Q: What does r²SCAN give for a neutral Nb vacancy in VNbO4 [P21] (36-atom cell)?
A: The density of states within about 0.4 eV of the Fermi level is 0.213 states/eV per atom, the spin polarisation near the Fermi level is 99.65 %, the net spin moment of the cell is 7 μB and the largest spin moment on one atom is 1.242 μB.

Task: estimate the PET-OMat-S (machine-learned potential) result for the (001) surface of LaCoAl4 [Pmma] (13.8 Å film).
Answer: surface energy 0.94 J/m²

Task: estimate the LDA result for neutral Ge on the Si site (GeSi) in ordered Si₀.₅Ge₀.₅ [Imm2] (Ge-rich case, periodic cell with 32 atoms) (remark: doubtful: it includes the strain energy of another functional's geometry).
Answer: formation energy 0.21 eV

Q: What does PBE give for the (001) surface plane of PtCu₂Al₂ [C2/m] (film thickness 13.4 Å)?
A: The surface energy is 1.44 J/m².

Task: estimate the PBEsol result for SnHf₂O₆ [C222].
Answer: density 4.370 g/cm³, mean distance to the nearest neighbour 1.934 Å, lattice constant a 6.091 Å, lattice constant b 10.63 Å, lattice constant c 6.708 Å and mean distance from Hf to its 4 nearest neighbours 1.935 Å

Task: estimate the PBEsol result for the (100) surface of TaVN2 [Imm2] (4.3 Å film).
Answer: mean distance to the nearest neighbour 2.013 Å, distance between the film's outermost nuclei 2.771 Å and shortest distance between two atoms 1.954 Å

Task: estimate the PBEsol result for the (110) surface plane of CsCl-type YCu (film thickness 4.8 Å).
Answer: density of states within about 0.2 eV of the Fermi level 1.155 states/eV per atom

Q: What does r²SCAN give for zinc-blende FeN?
A: The density of states within about 0.2 eV of the Fermi level is 0.546 states/eV per atom and the mean Fermi velocity is 4.082 10⁵ m/s.

Task: estimate the r²SCAN+D3(BJ)-ATM result for a N dopant on an O site (NO) in zincite (ZnO) (1/18 substitution).
Answer: net spin moment of the cell 1 μB and largest spin moment on one atom 0.342 μB

Q: What does HSE06@PBE give for WSeTe [P-3m1]?
A: The calculated smallest direct gap is 1.719 eV.

Q: What does r²SCAN give for NbSiC₂ [P6₃mc]?
A: The lattice constant a is 3.200 Å and the lattice constant c is 11.09 Å.

Q: What does PBE give for Sn2GeSiO8 [Pmmm]?
A: The volume is 10.8 Å³ per atom.